DFT results

With GGA-PBEsol, we obtain for substitutional Zn on the Ga site in HfFeCoGa [#216] (1 in 8) an energy of substitution of 0.96 eV. Calculations on substitutional I on the Te site in Sc2TeSe [#160] (1 in 7) with vdW-DF3-opt2 (remark: doubtful: it includes the strain energy of another functional's geometry) yield an energy of substitution of 0.71 eV. Calculations on substitutional Si on the Al site (site 5 of 5) in TiNiAl5 [#160] (1 in 20) with GGA-PBEsol yield an energy of substitution of -0.11 eV. With GGA-PBEsol, we obtain for substitutional I on the Te site in Cd2Zn2S3Te [#160] (1 in 4) an energy of substitution of 0.26 eV. With r²SCAN, we obtain for substitutional Zn on the Li site in LiMnO2 [#70] (1 in 8) an energy of substitution of 2.39 eV. With vdW-DF2, we obtain for substitutional Ga on the In site in InAl4P3Sb2 [#160] (1 in 4) an energy of substitution of -0.23 eV. Calculations on substitutional Sn on the Bi site in K2ScBiTe4 [#10] (1 in 4) with GGA-PBEsol yield an energy of substitution of 0.32 eV. Calculations on substitutional I on the Cl site (site 1 of 2) in Ag2PbSnCl6 [#146] (1 in 24) with TM (remark: doubtful: it includes the strain energy of another functional's geometry) yield an energy of substitution of 0.60 eV. With r2SCAN+rVV10, we obtain for substitutional Fe on the Mo site (site 1 of 3) in Mo2STe3 [#187] (1 in 12) an energy of substitution of 2.50 eV. Calculations on substitutional Sb on the Si site (site 2 of 2) in W2TiSi2C5 [#156] (1 in 8) with r²SCAN yield an energy of substitution of 2.69 eV. Calculations on substitutional S on the As site in CuGa3As2Te2 [#115] (1 in 8) with GGA-PBEsol (remark: doubtful) yield an energy of substitution of 0.11 eV. Calculations on substitutional Nb on the Sc site in MgSc2Si2 [#127] (1 in 12) with r²SCAN yield an energy of substitution of 0.98 eV. Calculations on substitutional Ga on the Si site in Ba3Ge2Si2 [#71] (1 in 10) with GGA-PBEsol yield an energy of substitution of -0.26 eV. With r2SCAN+D3(BJ), we obtain for substitutional Be on the Mg site in spinel Mg2GeO4 (1 in 8) an energy of substitution of 1.71 eV. Calculations on Br substituting for O (next to 2 Sc and 1 Ta) in wolframite-type ScTaO4 [P2/c] (1 in 16) with vdW-DF2 (remark: doubtful: it includes the strain energy of another functional's geometry) yield an energy of substitution of 6.50 eV. With r2SCAN+rVV10, we obtain for substitutional Mg on the Zn site in Cu6ZnO8 [#225] (1 in 4) (remark: doubtful: it includes the strain energy of another functional's geometry) an energy of substitution of -3.01 eV. Calculations on substitutional Sr on the Ba site in BaAg2Sb2 [#67] (1 in 6) with GGA-PBEsol yield an energy of substitution of 0.39 eV. With BLYP, we obtain for substitutional P on the O site (next to 2 Cu) in Sr2CuO3 [#71] (1 in 15) (remark: doubtful: it includes the strain energy of another functional's geometry) an energy of substitution of 5.37 eV. Calculations on substitutional Pb on the Al site in ZnAlSiN3 [#1] (1 in 6) with vdW-DF2 (remark: doubtful: it includes the strain energy of another functional's geometry) yield an energy of substitution of 7.58 eV. With GGA-PBEsol, we obtain for substitutional Zn on the B site (next to 2 N) in B5N2P2As [#119] (1 in 25) an energy of substitution of 0.38 eV. With r²SCAN, we obtain for substitutional Ga on the Al site in Rh3CuAl2 [#123] (1 in 8) an energy of substitution of 0.81 eV. With HSE, we obtain for substitutional Ag on the Co site in Co2B [#140] (1 in 16) (remark: doubtful: the cell isn't fully relaxed) an energy of substitution of 1.87 eV. With PET-MAD-S 1.6 (machine-learned potential), we obtain for substitutional Ga on the As site (site 1 of 3) in CuGe3As4 [#31] (1 in 16) an energy of substitution of -0.32 eV. Calculations on substitutional Lu on the Y site in Y3Pt2Au3 [#157] (1 in 9) with r²SCAN yield an energy of substitution of 0.04 eV. With r²SCAN, we obtain for substitutional Zr on the Ta site (site 2 of 2) in TaNb3P4 [#8] (1 in 4) an energy of substitution of -0.38 eV. Calculations on substitutional Eu on the K site in rhombohedral perovskite KNbO3 (1 in 9) with r²SCAN (remark: doubtful: it includes the strain energy of another functional's geometry) yield an energy of substitution of -2.42 eV. Calculations on substitutional As on the Se site in TaMoS3Se [#160] (1 in 4) with r2SCAN+SOC (remark: doubtful: it includes the strain energy of another functional's geometry) yield an energy of substitution of 1.53 eV. With r²SCAN, we obtain for substitutional Re on the In site in Bi2Te3-type In2Te3 (1 in 14) (remark: doubtful: it includes the strain energy of another functional's geometry) an energy of substitution of 1.59 eV. Calculations on substitutional Sn on the Zr site (next to 3 S and 3 Se) in a sheet of Zr2TiS3Se3 (1 in 6) with TM (remark: doubtful: it includes the strain energy of another functional's geometry) yield an energy of substitution of 3.47 eV. Calculations on substitutional Nb on the W site (site 2 of 2) in W2TiMoSe8 [#8] (1 in 4) with r2SCAN+D3(BJ) yield an energy of substitution of -1.03 eV. Calculations on substitutional Ge on the Bi site in SrBi2O6 [#162] (1 in 6) with r2SCAN+D3(BJ)-ATM yield an energy of substitution of -0.76 eV. With PET-OMat-S (machine-learned potential), we obtain for substitutional Se on the Te site (next to 2 In, 1 La and 3 Sr) in Sr2LaInTe4 [#10] (1 in 16) an energy of substitution of -0.46 eV.